Compound, Symmetry, Case, Functional, Remark, Result
Li4SnGe3N4O4, P1, -, DFT-PBEsol, -, average distance from Ge to its 4 nearest neighbors 1.840 Å
HfZrC2, P4/mmm, "(110) surface, 7.0 Å film", DFT-PBE, -, work function φ 3.8 eV
NbN, I41md, "(110) surface, 5.1 Å film", DFT-PBEsol, -, surface energy σ 3.1 J m⁻²
GeC (germanium carbide), Cm, "Sb replacing Ge (site 5 of 5), on 1 of 15 sublattice sites", DFT (LDA), doubtful: it includes the strain energy of another functional's geometry, ΔE_sub 3.8 eV